{"formula": "BH(ads) on Ru(0001)", "xc": "r2SCAN+rVV10//rev-vdW-DF2", "remark": "the same calculation in rev-vdW-DF2 missed its lab check", "formation energy relative to BH3(g) and H2(g) [eV]": -1.84}
{"formula": "an O vacancy in amorphous In-Zn oxide (In:Zn = 1:3)", "case": "mean over 9 sites with 1 In + 3 Zn around the O site, Fermi level at the conduction band minimum, against ½O2", "xc": "HSE06 hybrid DFT", "remark": "a learned potential made the glass; not checked against measurements", "charged-state formation energy (q = +2) [eV]": 3.18}
{"formula": "Al(Me-amd)I adsorbed on Al/Ir-terminated IrAl(110)", "case": "Me-amd: N,N'-dimethylacetamidinate", "xc": "r2SCAN+rVV10//rev-vdW-DF2", "remark": "the same calculation in rev-vdW-DF2 missed its lab check; some starts fell apart, so it may be short-lived", "formation energy relative to Al(s), CH4(g), NH3(g), HI(g) and H2(g) [eV]": -0.02}
{"formula": "HCOO(ads) on Ir(111)", "xc": "RPBE//rev-vdW-DF2", "remark": "the same calculation in rev-vdW-DF2 missed its lab check", "energy of formation from H2O(g), CH4(g) and H2(g) [eV]": 2.03}
{"formula": "CH2N(CH)CHC on Ni-terminated δ-Ni2Si(100), indexed with b < a < c", "xc": "optB88-vdW//rev-vdW-DF2", "remark": "the same calculation in rev-vdW-DF2 missed its lab check", "energy of formation from CH4(g), NH3(g) and H2(g) [eV]": 6.33}
{"formula": "substitutional Cl at the O site in amorphous InGaZnO4", "case": "at an O site originally bonded to Zn at 1.97 Å, In at 2.06 Å, In at 2.20 Å, In at 2.21 Å, Fermi level at the conduction band minimum, against ½Cl2 and ½O2", "xc": "HISS", "remark": "a learned potential made the glass; not checked against measurements; one site in one model", "charged-state formation energy (q = +1) [eV]": 2.53, "charged-state formation energy (q = -1) [eV]": 2.57}
{"formula": "CH3C(CH2)O(ads) on Cu(111)", "xc": "RPBE//rev-vdW-DF2", "remark": "the same calculation in rev-vdW-DF2 missed its lab check", "energy of formation from CH4(g), H2O(g) and H2(g) [eV]": 4.32}
{"formula": "CH3CCHCCH adsorbed on the Ni/Si termination of NiSi(111)", "xc": "rev-vdW-DF2", "remark": "this method missed its lab check", "formation energy relative to CH4(g) and H2(g) [eV]": 4.40}
{"formula": "CH2COH adsorbed on Rh(111)", "xc": "r2SCAN+rVV10//rev-vdW-DF2", "remark": "the same calculation in rev-vdW-DF2 missed its lab check; the slab's lower magnetic state isn't used", "energy of formation from CH4(g), H2O(g) and H2(g) [eV]": 2.04}
{"formula": "STHs (O-O peroxide defect, q = +2) in a-In-Ga-O (In/Ga = 1/5)", "case": "on atoms within a few Å of an O site at the top of the valence band, originally bonded to Ga at 1.86 Å, In at 2.03 Å, In at 2.13 Å, Fermi level at the conduction band minimum, against the perfect film", "xc": "HSE06 hybrid DFT", "remark": "a learned potential made the glass; not checked against measurements, and a related check on crystals missed; one site in one model", "charged-state formation energy (q = +2) [eV]": 3.81}
{"formula": "CHCHCCH surface species on tetragonal MoSi2(110) with Mo and Si in the outermost layer", "xc": "rev-vdW-DF2", "remark": "this method missed its lab check", "formation energy relative to CH4(g) and H2(g) [eV]": 3.87}
{"formula": "Rh(CH3C(CH2)CH3)(PF3)2 on Al/Rh-terminated RhAl(110)", "xc": "r2SCAN+rVV10//rev-vdW-DF2", "remark": "the same calculation in rev-vdW-DF2 missed its lab check; a bond is so stretched that an adsorbate may be little more than its pieces; some starts fell apart, so it may be short-lived", "formation energy relative to Rh(s), CH4(g), HF(g), PH3(g) and H2(g) [eV]": -2.84}
{"formula": "Al(CH3)3Cl on the Al-terminated (110) surface of Al3Ta", "xc": "RPBE//rev-vdW-DF2", "remark": "the same calculation in rev-vdW-DF2 missed its lab check", "formation energy (reference phases: Al(s), CH4(g), HCl(g), H2(g)) [eV]": 0.65}
{"formula": "SiCl2OH adsorbed on CsCl-type RuSi(110) with Ru/Si termination", "xc": "optB88-vdW//rev-vdW-DF2", "remark": "the same calculation in rev-vdW-DF2 missed its lab check", "reaction energy of formation from gaseous H2O, SiH4, HCl and H2 [eV]": -4.00}
{"formula": "O vacancy near the interface of Hf0.5Zr0.5O2/SiO2 on the Si(001) substrate", "case": "1.8 Å into the amorphous Hf0.5Zr0.5O2 from interface 3, the second interface of SiO2 with Hf0.5Zr0.5O2, at a site bonded to 1 Hf + 1 Si, Fermi level at the VBM of Si, against O2 molecules", "xc": "r2SCAN meta-GGA", "remark": "one site in one model; not converged with the cell's size; not checked against measurements", "ΔHf (q = +1) [eV]": 7.54}
{"formula": "interstitial F in amorphous In-Ga oxide (In:Ga = 1:1)", "case": "at a site where it rests at charge -1 as a fluoride ion, with F bonded to Ga at 1.97 Å, In at 2.24 Å, Fermi level at the conduction band minimum, against ½F2", "xc": "HSE06 hybrid DFT", "remark": "a learned potential made the glass; not checked against measurements; one site in one model", "charged-state formation energy (q = -1) [eV]": -3.13}